First-principles data

At the HSE06 level, La<sub>3</sub>Bi<sub>2</sub>Te (Immm) shows a DOS near E<sub>F</sub> (about ±0.2 eV) of 0.290 states/eV per atom.

According to GAM, perovskite Ti<sub>3</sub>AlC has a DOS near E<sub>F</sub> (about ±0.2 eV) of 0.607 states/eV per atom.

According to GGA-PBEsol, NbWAl (Imma) has a DOS near E<sub>F</sub> (about ±0.2 eV) of 0.645 states/eV per atom, a Hill-averaged shear modulus G<sub>H</sub> of 87.99 GPa, a Hill Young's modulus E<sub>H</sub> of 230.7 GPa, a direction-averaged ω<sub>p</sub> of 3.512 eV, a mean ρ<sub>0</sub> × λ over crystal directions of 15.93 10⁻¹⁶ Ω m² and a ν<sub>H</sub> of 0.311.

According to rVV10, TiPtS<sub>2</sub>Te<sub>2</sub> (P3m1) has a DOS near E<sub>F</sub> (about ±0.2 eV) of 0.690 states/eV per atom, a spin polarization P close to the Fermi level of 40.04 % and a maximum local spin moment of 0.249 Bohr magnetons.

At the WC level, Mg<sub>2</sub>PtAg (P4/mmm) shows a DOS near E<sub>F</sub> (about ±0.2 eV) of 0.350 states/eV per atom and a mean carrier speed at the Fermi energy of 7.993 10⁵ m/s.

According to AM05, CuZnGe (F-43m) has a DOS near E<sub>F</sub> (about ±0.2 eV) of 0.304 states/eV per atom, a mean carrier speed at the Fermi energy of 11.01 10⁵ m/s, a Hill-averaged shear modulus G<sub>H</sub> of 29.62 GPa, a Hill Young's modulus E<sub>H</sub> of 80.68 GPa, an elastic stiffness coefficient c<sub>11</sub> of 122.7 GPa and an elastic stiffness coefficient c<sub>12</sub> of 84.48 GPa.

According to r²SCAN, Tl<sub>2</sub>CuSbS<sub>4</sub> (I-42m) has a DOS near E<sub>F</sub> (about ±0.2 eV) of 0.137 states/eV per atom.

According to SOGGA, Ti5Te (C2/m) has a DOS near E<sub>F</sub> (about ±0.2 eV) of 1.176 states/eV per atom.

At the GGA-PBEsol level, Zr<sub>2</sub>TiSb (P4/mmm) shows a DOS near E<sub>F</sub> (about ±0.2 eV) of 1.114 states/eV per atom, a mean carrier speed at the Fermi energy of 3.244 10⁵ m/s, a Hill-averaged shear modulus G<sub>H</sub> of 40.98 GPa, a Hill Young's modulus E<sub>H</sub> of 110.1 GPa, an elastic stiffness coefficient c<sub>11</sub> of 133.0 GPa and an elastic stiffness coefficient c<sub>12</sub> of 113.9 GPa.

At the sX-LDA level, Mg2ScPd3 (P4/mmm) shows a DOS near E<sub>F</sub> (about ±0.2 eV) of 0.367 states/eV per atom.

According to OFR2, Ta<sub>2</sub>CoRu<sub>5</sub> (I4/mmm) (pressure: 1.5 GPa) has a DOS near E<sub>F</sub> (about ±0.2 eV) of 1.083 states/eV per atom.

At the HSE12s+SOC level, BaPt<sub>4</sub>In (F-43m) shows a DOS near E<sub>F</sub> (about ±0.2 eV) of 0.284 states/eV per atom.

According to vdW-DF2, Mg2LaZn2 (I4/mmm) (-3% biaxial strain in the (110) plane, other dimensions held) has a DOS near E<sub>F</sub> (about ±0.2 eV) of 0.909 states/eV per atom, a ΔE vs. the undeformed cell of 16.13 meV per atom and a mean in-plane stress (negative in compression) of -3.919 GPa.

At the HSE06 level, LaAg<sub>3</sub>Si<sub>2</sub> (Cmmm) shows a DOS near E<sub>F</sub> (about ±0.2 eV) of 0.292 states/eV per atom.

According to GGA-PBEsol, Hf<sub>4</sub>Pd (I4/mmm) (at the lattice parameters of Ti<sub>4</sub>Pd) has a DOS near E<sub>F</sub> (about ±0.2 eV) of 0.790 states/eV per atom.

At the r²SCAN level, PdAuZn (I4mm) (+1.5% biaxial strain in the (001) plane) shows a DOS near E<sub>F</sub> (about ±0.2 eV) of 0.305 states/eV per atom, a mean carrier speed at the Fermi energy of 8.708 10⁵ m/s, a ΔE vs. the undeformed cell of -0.165 meV per atom and a mean in-plane stress (negative in compression) of -0.141 GPa.